According to HSE, V_O near the interface of orthorhombic Hf0.5Zr0.5O2 with its (100) face on amorphous SiO2 (0.3 Å into the orthorhombic Hf0.5Zr0.5O2 from interface 2, at a site bonded to 1 Hf + 1 Si + 1 Zr) (remark: one site in one model; this method missed its lab check) has a transition level above valence band of amorphous SiO2 (-1/-2) of 5.89 eV and a transition level below conduction band of amorphous SiO2 (-1/-2) of 1.58 eV.
At the rev-vdW-DF2 level, H adatom on the Mo(110) surface with an initial N(CH3)2 areal density of 2.7 nm⁻² (1.12 nm² cell) (remark: this method missed its lab check on clean surfaces) shows a formation energy (against H2(g)) of -0.75 eV and a change in adsorption energy from the clean surface (positive if weaker) of -0.05 eV.
At the r2SCAN + Boltzmann transport with a constant mean free path level, ordered PtCd0.5Zn0.5 [P4/mmm] (r2SCAN structure) (remark: not checked against measurements) shows a transverse orbital magnetoresistance Δρ/ρ (averaged over three axes, with field times mean free path at 100 T nm) of 0.65 %, a transverse orbital magnetoresistance Δρ/ρ (averaged over three axes, with field times mean free path at 1000 T nm) of 22 %, a longitudinal orbital magnetoresistance Δρ/ρ (averaged over three axes, with field times mean free path at 100 T nm) of 0.15 % and a longitudinal orbital magnetoresistance Δρ/ρ (averaged over three axes, with field times mean free path at 1000 T nm) of 2.2 %.
According to LAK ΔSCF on r2SCAN geometries, an O atom (of a hydroxyl; neighbours In at 2.13 Å (which has 6 O), In at 2.18 Å (6 O), In at 2.25 Å (6 O); H at 0.975 Å; 0.98 Å from the defect) at interstitial H (charge +1; as a hydroxyl; nearest metals In at 2.4 Å, In at 2.5 Å, In at 2.6 Å, Ga at 3.1 Å and In at 3.1 Å) in amorphous In-Ga-Zn oxide (In:Ga:Zn = 3:1:1) (remark: a learned potential made the glass; without the cell's charged background, about 0.2 eV higher per unit of positive charge) has a core-level O 1s binding-energy shift (relative to its element's mean in the defect-free film) of 2.19 eV.